First-principles data

[AM05] Ti2Zn3Al3 (Pmmm), neutral Zn vacancy (next to 6 Al, 4 Ti and 2 Zn), 32-atom cell (remark: doubtful: the average over energy may be far from the value at the Fermi level itself, and can even change the other way): electronic density of states near the Fermi level (within about 0.4 eV) = 0.414 states/eV per atom
[DFT (r2SCAN)] Co2Al3 (I4/mmm), Zn substituting for Co, 1-in-10 replacement: electronic density of states near the Fermi level (within about 0.4 eV) = 0.251 states/eV per atom, spin polarisation in the vicinity of the Fermi level = 12.39 %, total spin moment m_s of the cell = 6.05 μ_B, maximum site-projected spin moment = 0.915 μ_B
[DFT-PBEsol] MgLa2Zn4Si3 (C222): electronic density of states near the Fermi level (within about 0.4 eV) = 0.332 states/eV per atom
[hybrid DFT (HSE06)] SrNi2Zn3 (P6/mmm), Pt substituting for Ni, 1-in-12 replacement: electronic density of states near the Fermi level (within about 0.4 eV) = 0.382 states/eV per atom
[DFT-PBEsol] Ni4Cu2Ag (Amm2): electronic density of states near the Fermi level (within about 0.4 eV) = 1.125 states/eV per atom, spin polarisation in the vicinity of the Fermi level = -47.13 %, maximum site-projected spin moment = 0.508 μ_B, enthalpy of mixing ΔH_mix from the I4/mmm end members Ni4Cu3 and Ni4Ag3 = 30.73 meV per atom
[HSE06+D3(BJ)] Bi2Te3-type indium(III) telluride, Ga substituting for In, 1-in-14 replacement: electronic density of states near the Fermi level (within about 0.4 eV) = 0.199 states/eV per atom
[DFT-PBEsol] Ba2F5 (Ibam): electronic density of states near the Fermi level (within about 0.4 eV) = 0.979 states/eV per atom
[hybrid DFT (HSE06)] Mg14CrGa (P-6m2), neutral antisite Cr on the Mg sublattice (next to 1 Cr, 1 Ga and 10 Mg), simulation box of 32 atoms: electronic density of states near the Fermi level (within about 0.4 eV) = 0.318 states/eV per atom, spin polarisation in the vicinity of the Fermi level = -7.48 %, total spin moment m_s of the cell = 13.05 μ_B, maximum site-projected spin moment = 4.351 μ_B
[vdW-DF-C09] La3Te2S (P-3m1), neutral S monovacancy, simulation box of 24 atoms: electronic density of states near the Fermi level (within about 0.4 eV) = 0.696 states/eV per atom
[DFT (r2SCAN)] SrAu2Al2 (P4/nmm): electronic density of states near the Fermi level (within about 0.4 eV) = 0.444 states/eV per atom
[rMS-RPBEl] Zr3PdNiCuAl3 (P-6), neutral Al monovacancy, simulation box of 27 atoms: electronic density of states near the Fermi level (within about 0.4 eV) = 0.688 states/eV per atom
[DFT (r2SCAN)] Ru6ZnSi5 (C2/m), neutral antisite Zn on the Si sublattice (site 2 of 3), simulation box of 24 atoms: electronic density of states near the Fermi level (within about 0.4 eV) = 0.433 states/eV per atom
[DFT-PBEsol] Ta2Pd3 (I4/mmm), W substituting for Ta, 1-in-10 replacement: electronic density of states near the Fermi level (within about 0.4 eV) = 0.674 states/eV per atom
[DFT (LDA)] ScZrPSe (R3m): electronic density of states near the Fermi level (within about 0.4 eV) = 0.344 states/eV per atom
[hybrid DFT (HSE06)] Ag7AuAlGeSb (Cm): electronic density of states near the Fermi level (within about 0.4 eV) = 0.262 states/eV per atom, enthalpy of mixing ΔH_mix from the Cm end members Ag7AuAl2Sb and Ag7AuGe2Sb = 1.253 meV per atom
[DFT-PBEsol] La4Te3S (R-3m), neutral Te vacancy (site 2 of 2), 32-atom cell: electronic density of states near the Fermi level (within about 0.4 eV) = 0.668 states/eV per atom
[hybrid DFT (HSE06)] Ni3AgIn2 (P-6m2), Si substituting for In (6-fold site), 1 in 12: electronic density of states near the Fermi level (within about 0.4 eV) = 0.404 states/eV per atom
[hybrid DFT (HSE06)] CaPdSi (P21/c), Co substituting for Pd, 1 in 8: electronic density of states near the Fermi level (within about 0.4 eV) = 0.266 states/eV per atom
[r2SCAN+SOC] Ti3TaAl4 (C2/m), neutral interstitial H atom, simulation box of 32 atoms: electronic density of states near the Fermi level (within about 0.4 eV) = 0.642 states/eV per atom
[DFT (r2SCAN)] HfGaAl2 (I4/mmm), neutral Hf vacancy, 36-atom cell: electronic density of states near the Fermi level (within about 0.4 eV) = 0.323 states/eV per atom
[hybrid DFT (HSE06)] Sc4CuC2Sb (P-6m2), In substituting for Sb, 1-in-4 replacement: electronic density of states near the Fermi level (within about 0.4 eV) = 0.401 states/eV per atom
[SG4] BaPt2P (I41/amd): electronic density of states near the Fermi level (within about 0.4 eV) = 0.386 states/eV per atom
[DFT (r2SCAN)] Sr2AgCu3P4 (C222): electronic density of states near the Fermi level (within about 0.4 eV) = 0.338 states/eV per atom
[DFT (r2SCAN)] Ca2Zn3Al (Cm), Ag substituting for Zn (site 1 of 3), 8.33% Ag: electronic density of states near the Fermi level (within about 0.4 eV) = 0.450 states/eV per atom